Calculated properties

AuSn(10-11) [P6_3/mmc] on CaO2(001) [I4/mmm]; r²SCAN+rVV10 with HSE06 band edges (remark: this method failed a lab check: a barrier's change between two metals on one substrate); Schottky barrier Φn: 2.57 eV; Schottky barrier Φp: 2.54 eV
ThTe(111) [Pm-3m] on Li2O(111) [Fm-3m]; r²SCAN+rVV10 with HSE06 band edges (remark: this method failed a lab check: a barrier's change between two metals on one substrate); Schottky barrier Φn: 1.86 eV; Schottky barrier Φp: 4.80 eV
Sb(0001) contact to single-layer arsenene; r²SCAN+rVV10 with HSE06 band edges (remark: this method failed a lab check: a barrier's change between two contacts, against spectra); Schottky barrier Φn: 0.558 eV; Schottky barrier Φp: 1.55 eV
Fm-3m VH2(111) on F-43m GaAs(111)B; r²SCAN+rVV10 with HSE06 band edges (remark: this method failed a lab check: a barrier's change between two metals on one substrate); Schottky barrier Φn: 1.10 eV; Schottky barrier Φp: 0.207 eV
Al(100) [Fm-3m] on CsICl2(12-32) [R-3m]; r²SCAN+rVV10 with HSE06 band edges (remark: this method failed a lab check: a barrier's change between two metals on one substrate); Schottky barrier Φn: 0.664 eV; Schottky barrier Φp: 2.54 eV
PrHg(110) [Pm-3m] on BeTe(110) [F-43m]; r²SCAN+rVV10 with HSE06 band edges (remark: this method failed a lab check: a barrier's change between two metals on one substrate; 4f levels left out); Schottky barrier Φn: 1.08 eV; Schottky barrier Φp: 1.31 eV
CoAl(110) on ZrO2(001) (baddeleyite structure); r²SCAN+rVV10 with HSE06 band edges; Schottky barrier Φn: 1.26 eV
ThIr5(10-10) [P6/mmm] on Ge2Sb2Te5(0001) [P-3m1]; r²SCAN+rVV10 with HSE06 band edges (remark: this method failed a lab check: a barrier's change between two metals on one substrate); Schottky barrier Φn: 0.108 eV; Schottky barrier Φp: 0.225 eV
Pm-3n Nb3Ge(100) on Cmce Bi2TeO6(010); r²SCAN+rVV10 with HSE06 band edges (remark: this method failed a lab check: a barrier's change between two metals on one substrate); Schottky barrier Φn: 0.175 eV; Schottky barrier Φp: 2.79 eV
Pd(110) [Fm-3m] on La2O2Te(103) [I4/mmm], coincidence cell 2; r²SCAN+rVV10 with HSE06 band edges (remark: this method failed a lab check: a barrier's change between two metals on one substrate); Schottky barrier Φn: 1.98 eV; Schottky barrier Φp: 0.633 eV
ZrN(100) [Fm-3m] on LuVO4(110) [I4_1/amd]; r²SCAN+rVV10 with HSE06 band edges (remark: this method failed a lab check: a barrier's change between two metals on one substrate); Schottky barrier Φn: 0.439 eV; Schottky barrier Φp: 3.98 eV
TaSb2(20-1) [C2/m] on Bi2O3(010) [P2_1/c]; r²SCAN+rVV10 with HSE06 band edges (remark: this method failed a lab check: a barrier's change between two metals on one substrate); Schottky barrier Φn: 1.08 eV; Schottky barrier Φp: 1.98 eV
Ni(111)–Sr-terminated SrZrO3(101) interface; r²SCAN+rVV10 with HSE06 band edges; Schottky barrier Φn: 2.05 eV
LaTe(100) [Fm-3m] on YVO4(110) [I4_1/amd]; r²SCAN+rVV10 with HSE06 band edges (remark: this method failed a lab check: a barrier's change between two metals on one substrate); Schottky barrier Φn: 0.294 eV; Schottky barrier Φp: 4.16 eV
TiN(001)–ZnO(11−20) interface; r²SCAN+rVV10 with HSE06 band edges; Schottky barrier Φn: -0.485 eV
Sn on InAlAs2(001); r²SCAN with HSE06 band edges (remark: this method failed a lab check: a barrier's change between two contacts on one III–V crystal; this method failed a lab check: a barrier's change between two nitrides or other such compounds on Si or Ge); Schottky barrier Φn: 0.548 eV; Schottky barrier Φp: 0.812 eV
Cmcm BaPd(010) on F-43m NbRuSb(110); r²SCAN+rVV10 with HSE06 band edges (remark: this method failed a lab check: a barrier's change between two metals on one substrate); Schottky barrier Φn: 0.442 eV; Schottky barrier Φp: 0.551 eV
AlSb(110)/Nb interface; r²SCAN with HSE06 band edges (remark: this method failed a lab check: a barrier's change between two contacts on one III–V crystal; this method failed a lab check: a barrier's change between two nitrides or other such compounds on Si or Ge); Schottky barrier Φn: 0.745 eV; Schottky barrier Φp: 0.826 eV
AlGaSb2(110)/Pd interface; r²SCAN with HSE06 band edges (remark: this method failed a lab check: a barrier's change between two contacts on one III–V crystal; this method failed a lab check: a barrier's change between two nitrides or other such compounds on Si or Ge); Schottky barrier Φn: 0.523 eV; Schottky barrier Φp: 0.324 eV
P213 RhSi(110) on R3m RbIO3(11-20); r²SCAN+rVV10 with HSE06 band edges (remark: this method failed a lab check: a barrier's change between two metals on one substrate); Schottky barrier Φn: 0.327 eV; Schottky barrier Φp: 3.26 eV
Cr5B3(112) [I4/mcm] on Sr3As4(010) [Fdd2]; r²SCAN+rVV10 with HSE06 band edges (remark: this method failed a lab check: a barrier's change between two metals on one substrate); Schottky barrier Φn: 0.779 eV; Schottky barrier Φp: 0.351 eV
Ru(0001) contact to single-layer TiS3; r²SCAN+rVV10 with HSE06 band edges (remark: the sheet didn't stay whole; this method failed a lab check: a barrier's change between two contacts, against spectra); Schottky barrier Φn: 0.130 eV; Schottky barrier Φp: 0.985 eV
Ni(111)–tetragonal zirconia-structured ZrO2(101) interface; r²SCAN+rVV10 with HSE06 band edges; Schottky barrier Φn: 1.93 eV [measured: Ni on ZrO2: Schottky barrier for electrons 3.2 eV (ALD film on (100) Si, internal photoemission)]
YPt2(111) [Fd-3m] on Si2N2O(110) [Cmc2_1]; r²SCAN+rVV10 with HSE06 band edges (remark: this method failed a lab check: a barrier's change between two metals on one substrate); Schottky barrier Φn: 3.54 eV; Schottky barrier Φp: 3.11 eV
P63/mmc Mg(0001) on P21/c La2Si2O7(011); r²SCAN+rVV10 with HSE06 band edges (remark: this method failed a lab check: a barrier's change between two metals on one substrate); Schottky barrier Φn: 3.21 eV; Schottky barrier Φp: 3.73 eV
Fm-3m Pt(110) on F-43m BeS(110); r²SCAN+rVV10 with HSE06 band edges (remark: this method failed a lab check: a barrier's change between two metals on one substrate); Schottky barrier Φn: 2.12 eV; Schottky barrier Φp: 1.96 eV
NiAl(110) [Pm-3m] on Cu2HgSiS4(010) [Pmn2_1]; r²SCAN+rVV10 with HSE06 band edges (remark: this method failed a lab check: a barrier's change between two metals on one substrate); Schottky barrier Φn: 0.521 eV; Schottky barrier Φp: 1.12 eV
FePd(100) [P4/mmm] on ZnS(110) [F-43m]; r²SCAN+rVV10 with HSE06 band edges (remark: this method failed a lab check: a barrier's change between two metals on one substrate); Schottky barrier Φn: 1.30 eV; Schottky barrier Φp: 2.10 eV
Fm-3m AcH2(111) on P-3m1 HfSe2(0001); r²SCAN+rVV10 with HSE06 band edges (remark: this method failed a lab check: a barrier's change between two metals on one substrate); Schottky barrier Φn: 0.142 eV; Schottky barrier Φp: 0.857 eV
Pnma SrRuO3(010) on I41/amd TiO2(112); r²SCAN+rVV10 with HSE06 band edges (remark: this method failed a lab check: a barrier's change between two metals on one substrate); Schottky barrier Φn: 0.290 eV; Schottky barrier Φp: 3.30 eV
P63/mmc Hf2S(0001) on R3m InSe(0001); r²SCAN+rVV10 with HSE06 band edges (remark: this method failed a lab check: a barrier's change between two metals on one substrate); Schottky barrier Φn: 0.892 eV; Schottky barrier Φp: 0.232 eV
Al(111) [Fm-3m] on TbVO4(100) [I4_1/amd]; r²SCAN+rVV10 with HSE06 band edges (remark: this method failed a lab check: a barrier's change between two metals on one substrate; 4f levels left out); Schottky barrier Φn: 0.361 eV; Schottky barrier Φp: 4.09 eV